B2GP-PLYP-D3(BJ)//ωB97X-D3(BJ) run on gas-phase dissociative ionization e⁻ + AlMe(OiPr) → Al(OiPr)⁺ + CH3 + 2 e⁻ (remark: not checked against measurements) finished: 0 K thermochemical threshold energy = 9.79 eV
DFT (r2SCAN) run on glassy In2O3, In atom (bonded to 5 O and 1 H; to 6 O without the defect; 2.29 Å from the defect) at an O vacancy holding two H (charge 0; as two H on metals; the missing O was bonded to 4 In; nearest metals In at 2.0 Å, In at 2.2 Å, In at 2.3 Å, In at 2.6 Å and In at 3.7 Å) (remark: not checked against measurements; a learned potential made the glass; with the core hole its sign may differ) finished: initial-state In 1s core-level binding energy shift relative to the In average in the defect-free film = 0.09 eV, initial-state In 1s core-level binding energy shift relative to the same atom in the defect-free structure = 0.34 eV
DFT (r2SCAN) run on TaN (P-6m2), WC-type, [2-1-10] tension under a constant hydrostatic pressure of 4 GPa, other stress components relaxed, stress and strain relative to the hydrostatic state finished: true stress σ at a tensile strain of 15% = 59.9 GPa, true stress σ at a tensile strain of 17.5% = 64.5 GPa, true stress σ at a tensile strain of 20% = 67.6 GPa, true stress σ at a tensile strain of 22.5% = 69.0 GPa, true stress σ at a tensile strain of 25% = 69.1 GPa, true stress σ at a tensile strain of 27.5% = 67.1 GPa
LAK on r2SCAN geometries run on a-InGaZnO (In:Ga:Zn = 2:3:1), In atom (bonded to 5 O at 2.07 to 2.21 Å), pristine, quenched model 1 (remark: such values missed their lab check, which had only other elements; a learned potential made the glass) finished: C_Q (e²qQ/h) of ¹¹⁵In = -141 MHz
detailed balance with unit sticking on r2SCAN+rVV10//rev-vdW-DF2 run on adsorbed SiI2(CH3)2 on Cu(111) (remark: the same calculation in rev-vdW-DF2 missed its lab check on binding energies) finished: lg(k_des/s⁻¹) at T = 200 °C = 6.9, lg(k_des/s⁻¹) at T = 300 °C = 8.5, lg(k_des/s⁻¹) at T = 400 °C = 9.7
PBEsol ΔSCF on r2SCAN+rVV10 geometries run on 0.25 ML O(hcp)/Ru(0001)-(2×2), surface Ru atom (bonded to O and 9 Ru, and to C of the adsorbate; 1.1 Å below the adsorbate-free surface's top heavy atom) beside intact adsorbed hexafluoroacetylacetone (enol), 0.99 nm⁻² coverage (remark: its lab check passed, but had no case like this) finished: ruthenium 3d5/2 electron binding energy below the Fermi level after calibration against a single experimental peak = 280.04 eV, binding energy offset of the ruthenium 3d5/2 photoemission peak from the substrate's own peak = 0.05 eV
HSE06-D3(BJ)//r2SCAN+rVV10 run on Ge(110), with one H on each top Ge atom, etch step (*Ge)(*GeH)2GeH + H2O(g) + H2O(g) → (*GeH)2GeH(OH) + *GeH + H2O(g) (H2O breaking the Ge-Ge back bond, with a second H2O as the proton's relay), 1.36 nm² cell (remark: its k-points omit Γ, so the gap may be too wide) finished: computed electronic band gap of the thin slab prior to the step, with surface states included = 2.47 eV, position of the slab's highest filled level prior to reaction, with the vacuum level set to zero = -5.15 eV, lowest unoccupied level of the slab relative to the vacuum level before reaction = -2.68 eV, computed thin-slab band gap including surface states after the reaction step and removal of any gaseous product = 2.49 eV, highest occupied energy level of the slab relative to vacuum after the reaction step and removal of any gaseous product = -5.01 eV, position of the slab's lowest empty electronic level after the step and loss of any gaseous product (vacuum level set to zero) = -2.52 eV
DFT-PBEsol run on H at the coincidence-type interphase boundary between (111)-oriented Cu and (0001)-oriented, Ta-terminated trigonal Ta2N, solute coverage 1 atom per 0.72 nm², 13:9 coincidence cell, 13.9° rotation, Ta2N strained -1.2% and -1.2% (remark: not checked against measurements; an idealized interface, with no sites tried inside the Ta2N) finished: segregation energy at the most stable site, relative to an interstitial site in bulk Cu (negative = favorable segregation) = -0.44 eV
BEEF-vdW on rev-vdW-DF2 geometries run on bare (001)-oriented monoclinic WO3 surface, ordered monolayer of the carboxylic acid C3H6O2 (R-COOH → RCOO* + H*, R = ethyl, H* on a surface anion) (remark: this kind of calculation missed its lab check; at one density or more, protons moved, so the layer isn't quite the equation's product) finished: molecular surface concentration (1.84 or 3.69, whichever has the lower energy per molecule) = 1.84 molecules/nm²
r2SCAN+rVV10 run on wurtzite-type Al0.83Sc0.17N with lanthanum substituted on 8.33% of the cation sites, stress-free, single Al36Sc8La4N48 special quasirandom structure, lowest-barrier path found without constraints for polarization reversal in 48 formula units (remark: not checked against measurements) finished: energy barrier for polarization reversal = 55.8 meV per formula unit
CCSD(T)//ωB97X-D3(BJ) run on gaseous AlMe(OtBu), name: (tert-butoxo)(methyl)aluminium (remark: not checked against measurements) finished: VIE = 7.03 eV, adiabatic ionisation potential (AIP) = 6.20 eV, vertical electron affinity (VEA) = 0.84 eV, adiabatic electron affinity Eea = 1.14 eV, anion vertical detachment energy = 1.38 eV
DFT (r2SCAN) run on amorphous In-Ga-Zn oxide (In:Ga:Zn = 4:2:3), In atom (neighbours O at 2.06, 2.06 and 2.11 Å; H at 1.73 Å; nearest metal Zn at 3.17 Å; 1.73 Å from the defect) at an O vacancy holding two H (charge 0; as two H on metals; the missing O was bonded to 4 In; nearest metals In at 2.1 Å, In at 2.2 Å, In at 2.6 Å, In at 2.6 Å and In at 3.3 Å) (remark: not checked against measurements; a learned potential made the glass; with the core hole its sign may differ) finished: initial-state In 1s core-level binding energy shift relative to the In average in the defect-free film = 0.18 eV, initial-state In 1s core-level binding energy shift relative to the same atom in the defect-free structure = 0.43 eV
r2SCAN-D4//ωB97X-D3(BJ) run on gas-phase dissociative electron attachment e⁻ + 2-C5F8 → CF3CF2CCCF2 + F⁻, parent molecule: octafluoro-2-pentyne (remark: not checked against measurements) finished: 0 K thermochemical threshold energy = 1.32 eV
DFT (r2SCAN) run on glassy InGaZnO4, O atom (bonded to 1 In, 1 Ga and 1 Zn; 3.01 Å from the defect) at interstitial H (charge -1; as H on metal; nearest metals Ga at 1.7 Å, Zn at 1.7 Å, Zn at 2.8 Å, Ga at 3.1 Å and Zn at 3.2 Å) (remark: not checked against measurements; a learned potential made the glass; usually not the lowest form at this charge; without the cell's charged background, about 0.2 eV higher per unit of positive charge; with the core hole its sign may differ) finished: initial-state O 1s core-level binding energy shift relative to the O average in the defect-free film = -0.05 eV, initial-state O 1s core-level binding energy shift relative to the same atom in the defect-free structure = 0.10 eV
ωB97M-V//PBE0-D3(BJ) run on gas-phase reaction AgCl(vtms) → AgCl + SiMe3(vinyl), vtms: vinyltrimethylsilane (remark: not checked against measurements) finished: bond dissociation enthalpy at 298 K = 118.4 kJ/mol, G(products) − G(reactants) at 298 K and 1 bar = 73 kJ/mol, G(products) − G(reactants) at 500 K and 1 bar = 40 kJ/mol, G(products) − G(reactants) at 700 K and 1 bar = 7 kJ/mol
ωB97X-D3(BJ) run on gaseous PO2(OH)⁻, doublet, anion of: hydroxodioxophosphorus finished: zero-point energy = 0.590 eV, minimum harmonic frequency ω_min = 293 cm-1, highest harmonic vibrational frequency = 3854 cm-1
rev-vdW-DF2 run on substitutional P at the Rh site 0.2 Å below the Al/Rh-terminated RhAl(110) surface, P displaced from the lattice site after relaxation finished: height h of P above the top atoms of the bare surface = 1.13 Å, off-site displacement of P = 1.66 Å, P–Rh nearest-neighbour distance = 2.33 Å, P–Al nearest-neighbour distance = 2.47 Å, Bader charge on P = -0.97 e, greatest distance moved by a host atom = 0.10 Å
optB86b-vdW on r2SCAN geometries run on Nb2N (P-31m), copper diffusion via vacancies, substituting for Nb, as a complex with a vacant Nb site (remark: not checked against measurements) finished: vacancy–solute binding energy, positive for attraction = 0.17 eV
PBE0-D3(BJ) on r2SCAN+rVV10 geometries run on amorphous hydrogenated silicon carbonitride (a-SiCN:H) containing 39 at.% hydrogen (Si36N22C28H54 model), reaction Si-CH3 + HF → Si-F + CH4 of one molecule with one Si-CH3 bond, scission of one 1.85 Å bond chosen for its low-energy product, with 2 N and 2 C around the attacked silicon and 3 H and 1 Si around the leaving carbon, whose other bonds lie 108°, 110° and 114° from it (remark: the glass is a bond-switching model) finished: computed HOMO–LUMO gap at Γ of the initial molecule-free cell = 5.67 eV, computed cell bandgap at the Γ point with the molecule adjacent, prior to reaction = 5.64 eV, computed Γ–Γ gap of the periodic cell in the product configuration = 5.68 eV
HSE06 on r2SCAN geometries run on InGaZnO4 in the R3m structure with 11.1% Sn occupancy of the In positions (dopant density 1.4×10²¹ cm⁻³), crystal with separate Ga and Zn layers, neutral dopants in a periodic supercell, undoped r2SCAN lattice parameters, without SOC (remark: not checked against measurements) finished: Fermi level relative to the conduction band minimum = 1.359 eV
transition-state theory on r2SCAN+rVV10 run on W(110) (clean surface), reaction Hf(NMe2)4 → C8H23HfN4* + H* (by C-H scission; Hf(NMe2)4 = tetrakis(dimethylamido)hafnium) at a full inhibitor layer of butanal (bound by butanal → C4H7O* + ½ H2; 4.0 per nm²), 1.48 nm² supercell, gas pressure 10 Pa (remark: not checked against measurements; an unconfirmed saddle; with estimated vibrations) finished: activation energy of the reaction from the adsorbed state, from the local Arrhenius slope at 250 °C = 1.21 eV, log10 of the frequency factor for reaction of the adsorbed molecule in s⁻¹ at 250 °C = 8.5, log10 of the first-order rate constant for reaction of the adsorbed species, in s⁻¹, at 250 °C = -3.2, log10 of the reaction probability at 250 °C = -16.5
DFT (r2SCAN) run on sinoite (Si2ON2), phosphorus replacing oxygen finished: unpaired electron count at charge +3 = 0.0, unpaired electron count at charge +2 = 1, unpaired electron count at charge +1 = 0.0, unpaired electron count at charge 0 = 1, unpaired electron count at charge -1 = 0.0, local magnetic moment on the P atom in charge state +2, within its PAW sphere = 0.39 μB
r2SCAN+rVV10 run on Si(001)-(2×1):H surface, apart from the reacting sites, reaction H2O(g) → OH* + H* (dissociative adsorption) at the two atoms of one dimer (bare Ge and bare Ge), cell cross-section 2.36 nm² parallel to the surface finished: d(O–Ge) at the TS (bond formed) = 1.95 Å, d(H–Ge) at the TS (bond formed) = 1.80 Å, TS bond length of the O–H bond that is cleaved = 1.36 Å, lower limit of the transition-state imaginary frequency = 1256 cm-1
optB88-vdW//rev-vdW-DF2 run on the reaction tmeda* → CH3N(CH3)CH2CHN(CH3)CH3* + H* on Si-terminated NiSi2(111), tmeda: tetramethylethylenediamine (remark: not checked against measurements) finished: ΔE_rxn (species adsorbed separately) = 0.18 eV